Computed values

[r²SCAN+rVV10] diindium selenide (01-11) surface in P-3m1: work function = 3.63 eV
[DFT-r2SCAN] Nb₃Ir (210) surface in Pm-3n: surface energy = 2.82 J/m²
[DFT-r2SCAN] V₃Mo₂B₁₂ in P6/mmm: density = 5.79 g/cm³, cohesive energy = 6.35 eV/atom, states at Fermi level = 0.312 per eV per atom
[r²SCAN+U] alpha-sodium ferrite: bulk modulus = 128 GPa
[DFT-r2SCAN] Mo11TcGe12Si12 in Amm2: theoretical band gap = 0.00 eV
[DFT-HSE06] Cs₃B₁₁CH₂ in I4mm: theoretical band gap = 0.52 eV
[DFT-r2SCAN] TaSiS in P4/nmm, (001) surface: work function = 4.61 eV
[DFT-r2SCAN] K₂InCr₂HfSe₈ in C2/m: net moment = 0.00 μB per atom
[DFT-HSE06] La₃AlS₆ in Cmc2₁: theoretical least direct gap = 3.10 eV, theoretical band gap with spin-orbit coupling = 3.09 eV, density = 4.05 g/cm³, energy above competing phases = -3 meV/atom
[DFT-r2SCAN] RbCu2VSe2S2 in Ama2: volume = 24.1 Å³ per atom
[DFT-r2SCAN] Ni₂ZnGe₃ (201) surface in P-4m2, spin-restricted: surface energy = 1.12 J/m²
[DFT-r2SCAN] CuTi₂N₃ in R-3m: volume = 10.8 Å³ per atom